Simulation summary

Crystal	Space group	Case	Functional	Remark	Result
HfSiO4 (hafnium silicate)	#141	Fe_Hf center, charge -1, spin 5/2, about D2d symmetry, nucleus: O with 1 Si at 1.63 Å and 2 Hf at 2.12 to 2.27 Å, 4.49 Å from the atom with the most spin, mean of 4 alike	r2SCAN on HSE06 geometries	in a test radical the isotropic part was over 25% off the all-electron value	¹⁷O isotropic hyperfine coupling constant -0.57 MHz; anisotropic ¹⁷O hyperfine coupling constant b (A∥ = a + 2b) -0.28 MHz
Si-terminated TaSi2(10-12) with one Ta atom 3.3 Å below the surface replaced by Sc	-	-	BEEF-vdW on rescaled rev-vdW-DF2 geometries	the same calculation in rev-vdW-DF2 missed its lab check on pure metals	energy to replace one tantalum atom with scandium using the elemental solids as reservoirs 0.30 eV; solute segregation energy (zero at the corresponding site 4.2 Å deep, negative where this site is more stable) -0.18 eV
amorphous In-Zn oxide (In:Zn = 1:5)	-	Zn atom (neighbours O at 1.93, 1.93 and 2.08 Å; nearest metal Zn at 2.47 Å; 2.16 Å from the defect) with the most spin in its sphere at an O vacancy holding one H (charge 0; as H on metal; the missing O was bonded to 1 In and 3 Zn; nearest metals Zn at 1.7 Å, Zn at 2.0 Å, Zn at 2.2 Å, In at 2.7 Å and Zn at 3.2 Å)	HSE06 on r2SCAN geometries	a learned potential made the glass	s-orbital spin population in the atom's PAW sphere 0.076 electrons; p component of the local spin magnetization in the PAW sphere 0.074 electrons; l = 2 spin population in the atom's PAW augmentation sphere -0.001 electrons
reaction 1/2 [Cu(iPr-amd)]2(g) + 3 Al(C2H5)3(g) → CuAl2(s) + Al(iPr-amd)(C2H5)2(g) + 7/2 C2H4(g) + 7/2 C2H6(g)	-	iPr-amd: N,N'-diisopropylacetamidinate	ωB97M-V with measured sublimation enthalpies and rev-vdW-DF2's formation energy of the solid	this method missed its lab check	298 K reaction enthalpy -1.94 eV
amorphous In-Zn oxide (In:Zn = 5:1)	-	In atom (with a share of the trapped electrons; neighbours O at 2.09, 2.17, 2.17 and 2.17 Å; nearest metal In at 2.87 Å; 2.67 Å from the defect) at interstitial H (charge -1; as a hydroxyl; nearest metals Zn at 2.5 Å, Zn at 2.6 Å, In at 2.7 Å, In at 2.7 Å and In at 2.8 Å)	r2SCAN	such values missed their lab check, which had only other elements; a learned potential made the glass; it may ionize in a larger cell; metals trap two of the electrons, and in HSE06 such forms are almost never as stable as charge +1	¹¹⁵In NQCC (C_Q) 121 MHz; electric field gradient asymmetry parameter 0.84
hydroxylated monoclinic HfO2(001), with 7.6 bridging OH per nm²	-	surface Hf atom (bonded to 6 O, and to N of the adsorbate; 1.0 Å below the adsorbate-free surface's top heavy atom) beside reacted ZrCp(NMe2)3 (turned into C11H24N3Zr (with H from the slab, on Hf and O)), coverage 0.95 per nm²	r2SCAN ΔSCF on r2SCAN+rVV10 geometries	its lab check passed, but had no case like this; other products may be lower; less sure for a transition metal in a compound	ΔE_B(Hf 4f7/2) relative to the substrate line 0.14 eV; initial-state Hf 4f7/2 chemical shift referenced to the substrate signal 0.12 eV; Hf 4f7/2 final-state shift vs. the substrate line 0.02 eV
gaseous Ti(vinyl)(NMe2)3⁺	-	doublet, rearranged, cation of: tris(dimethylamido)(vinyl)titanium	ωB97X-D3(BJ)	-	Hirshfeld charge on Ti 0.49 e; Hirshfeld spin population on the Ti atom -0.01
aqueous conversion of [Hf(C3H2O4)(OH)(H2O)5]⁺ (square antiprismatic, singlet, ligand bound by 2 carboxyl O) to [Hf(C3H2O4)(OH)(H2O)3]⁺ (octahedral, singlet, ligand bound by 2 carboxyl O)	-	balanced by liquid water; ligand, in any protonation state: malonate	r2SCAN-D4/SMD//B3LYP-D4 with no outer waters	not checked against measurements	standard ΔG at 25 °C -9.7 kJ/mol
Ru(Me-amd)2(CO)2 adsorbed on Ru(10-15) precovered with 5.9 CH3 per nm²	-	1.69 nm² cell, Me-amd: N,N'-dimethylacetamidinate	optB88-vdW//rev-vdW-DF2	the same calculation in rev-vdW-DF2 missed its lab check on clean surfaces; the layer rearranges into a higher form than its reference, and a lower one may exist; an adsorbed state may be short-lived; the search may have missed a lower arrangement of the layer	adsorption energy penalty vs. the clean surface (positive = weaker binding) 3.45 eV
Ga2O3 with an amorphous structure	-	O atom (bonded to 3 Ga at 1.81 to 2.09 Å), no defects, quench #8	LAK on r2SCAN geometries	such values missed their lab check; a learned potential made the glass	¹⁷O NMR quadrupolar coupling parameter C_Q -5.21 MHz
amorphous In-Zn oxide (In:Zn = 1:2)	-	Zn atom (bonded to 4 O at 1.89 to 2.03 Å) (the higher in coupling of 2 such), defect-free, quenched sample 7	LAK on r2SCAN geometries	such values missed their lab check; a learned potential made the glass; the sign means little, as η is near 1	C_Q(⁶⁷Zn) 17.2 MHz
diffusion of subsurface N toward the Si/Ti-terminated TiSi(210) surface	-	axes b < c < a, 1.0 N atoms/nm², from its most stable site 2.15 to 4.3 Å deep to that up to 2.15 Å deep	BEEF-vdW on rescaled rev-vdW-DF2 geometries	not checked against measurements	E_a (overall, without ZPE) 0.77 eV